formula & symmetry & expt. & functional & remark & E$_{f}$ [eV per atom] \\
\hline
SnAl2GeP4 & Fmm2 & - & HSE06 & doubtful: it includes the strain energy of another functional's geometry & -0.20 \\
Cd4 Pb1 Se5 & R3m & - & r2SCAN & - & -0.68 \\
Ag2 Hg1 S2 Si1 Te2 & C2 & - & TPSS & doubtful: it includes the strain energy of another functional's geometry & -0.15 \\
Bi1 Cs1 Ge1 & P6$_{3}$mc & - & PBEsol & - & -0.18 \\
Mg2BeCd3Se6 & P3m1 & - & PBEsol & - & -0.75 \\
Pd1 Sn1 V6 & P3 & - & PBEsol & - & -0.12 \\
Mn1 S3 Se3 Ti2 & Cm & - & HSE06 & doubtful: it includes the strain energy of another functional's geometry & -1.08 \\
Ga2 Ni2 Sr1 & Fddd & - & optB88-vdW & doubtful: it includes the strain energy of another functional's geometry & -0.46 \\
Cs2 Pd1 Te2 & Immm & - & MACE-MPA-0 (machine-learned potential) & - & -0.83 \\
Fe1 Ir1 Sc4 & P4/mmm & - & PET-OMat-S (machine-learned potential) & - & -0.40 \\
ordered ZrSi$_{0.5}$Ge$_{0.5}$O$_{4}$ & Pmma & - & HSE06 & - & -2.78 \\
Ru10 Ta1 Ti1 & Pmmm & - & PBEsol & - & -0.09 \\
ZrPdAuIn & F-43m & - & PBEsol & - & -0.64 \\
Hf1 Ta2 Zn3 & P4/mmm & - & HSE06 & - & 0.07 \\
Mg1 Pd6 Ta1 & P4/mmm & - & PBEsol & - & -0.57 \\
Al1 Ni1 Pt1 & P3m1 & - & N12 & - & -0.40 \\
Hf1 O6 Pt1 Sr2 & Fm$\bar{3}$m & - & vdW-DF-C09 & - & -2.87 \\
As2 Cr1 Ga2 & Ibam & - & r2SCAN & doubtful: it includes the strain energy of another functional's geometry & -0.23 \\
HfCo2Al5 & I4/mmm & - & PBEsol & - & -0.52 \\
La2Co2PbGe3Si2 & Iba2 & - & PBEsol & - & -0.57 \\
Co7 Cu5 & P3m1 & - & BLYP & doubtful: it includes the strain energy of another functional's geometry & 0.12 \\
Au1 Hg1 Sc1 & P$\bar{6}$2m & - & HSE06 & - & -0.59 \\
Re1 Se4 Sn1 & C2/m & - & r2SCAN & doubtful: it includes the strain energy of another functional's geometry & -0.26 \\
Ca3PBrCl2 & P4/mmm & - & r2SCAN & - & -2.24 \\
In3 Na1 & Pm$\bar{3}$m & - & WC & - & -0.12 \\
As2 Se3 & P$\bar{3}$m1 & As2 Se3 (phase not stated): formation enthalpy = -102.6 kJ/mol & r2SCAN & doubtful: it includes the strain energy of another functional's geometry & -0.08 \\
Al1 O4 V1 & I4$_{1}$/amd & - & HSE06 & - & -2.59 \\
Sn4S3Te & C2/m & - & TM & doubtful: it includes the strain energy of another functional's geometry & -0.42 \\
ordered Be$_{3}$Cd$_{0.5}$Hg$_{0.5}$Se$_{4}$ & F$\bar{4}$3m & - & LDA & - & -0.63 \\
Ruddlesden-Popper K$_{3}$Zn$_{2}$F$_{7}$ & - & - & TM & doubtful: it includes the strain energy of another functional's geometry & -2.68 \\
Ag1 Cu2 Pt2 & I4mm & - & r2SCAN & - & -0.02 \\
BaSrCoVO6 & F-43m & - & HSE06 & doubtful: it includes the strain energy of another functional's geometry & -2.39 \\